Calculated properties

1. zinc-blende GaP, B_i center, defect charge of +1: HSE06 (remark: from a small supercell, whose images affect the defect strongly) distance from B to P (the 2 nearest P) 1.88 Å, stretching force constant between B and P (the 2 nearest P) 13.6 eV/Å², distance from B to Ga (the nearest Ga) 1.96 Å, stretching force constant between B and Ga (the nearest Ga) 14.5 eV/Å²